First-principles data

wurtzite aluminium nitride, complex formed by yttrium on the aluminum site and hafnium on the aluminum site (YAl–HfAl), charge state +1 by r²SCAN (remark: such values missed their lab check, which had only other elements) => initial-state Al 2p binding-energy shift from the perfect crystal (one atom 2.8 Å from the defect's centre) 0.37 eV, initial-state Al 2p binding-energy shift from the perfect crystal (one atom 3.8 Å from the defect's centre) 0.79 eV, initial-state Al 2p binding-energy shift from the perfect crystal (mean over 2 atoms 4.1 Å from the defect's centre) 0.43 eV, initial-state Al 2p binding-energy shift from the perfect crystal (mean over 2 atoms 4.4 Å from the defect's centre) 0.56 eV, initial-state Al 2p binding-energy shift from the perfect crystal (one atom 6.1 Å from the defect's centre) 0.70 eV
sapphire (aluminium oxide), complex formed by the oxygen self-interstitial and hafnium on the aluminum site (Oᵢ–Hf_Al), charge state -1 by r²SCAN (remark: such values missed their lab check, which had only other elements) => initial-state Al 2p binding-energy shift from the perfect crystal (one atom 2.3 Å from the defect's centre) -0.20 eV, initial-state Al 2p binding-energy shift from the perfect crystal (one atom 2.5 Å from the defect's centre) -0.12 eV, initial-state Al 2p binding-energy shift from the perfect crystal (one atom 2.6 Å from the defect's centre) -0.30 eV, initial-state Al 2p binding-energy shift from the perfect crystal (one atom 4.4 Å from the defect's centre) -0.69 eV